Computed values

With r2SCAN+rVV10, we obtain for CuAlGeSe4 (I-4) a formation energy of -0.6 eV/atom.

With r²SCAN, we obtain for the V10Ge3Si3(100) surface (Fmm2) an adsorption energy of whole H2 in r2SCAN of -0.50 eV.